Simulation summary

| formula | case | functional | magnetic moment within the Al's atomic spheres (at 86.51 fs) [μB] | magnetic moment within the Al's atomic spheres (at 106.32 fs) [μB] | magnetic moment within the Al's atomic spheres (at 123.97 fs) [μB] | magnetic moment within the Al's atomic spheres (at 147.08 fs) [μB] |
|---|---|---|---|---|---|---|
| Cl-modified Al(110) (4.4 Cl nm⁻² added to the bare surface) | recoil ejection of Al from the surface, kick along the outward normal to the Al atom, which has 7 Al-Al and 2 Al-Cl bonds to the surface and lies 2.12 Å below the highest atom, 0.90 nm² cell at 0 K, one trajectory after a recoil of 10.26 eV | r2SCAN molecular dynamics | 0.00 | 0.00 | 0.00 | 0.00 |